DFT results

BiAs (R3m), (011̄5)-oriented surface | r2SCAN+rVV10 | surface energy γ 0.51 J/m2